First-principles data

| Formula | Space group | Theory | Remark | Electronic DOS in a window of about ±0.2 eV centered on the Fermi energy [states/eV per atom] |
|---|---|---|---|---|
| Au$_4$Ti | I4/m, #87 | r²SCAN | doubtful: the average over energy may be far from the value at the Fermi level itself, and can even change the other way | 0.651 |